DFT (PBEsol) gives the (100) surface of TiBi2 (Fddd) (8.6 Å film) a density of states within about 0.2 eV of the Fermi level of 0.820 states/eV per atom.
DFT (r2SCAN) gives a (001) slab of AuIn₃ (Pmmn, No. 59) (18.1 Å thick layer) (remark: doubtful) a work function of 3.97 eV.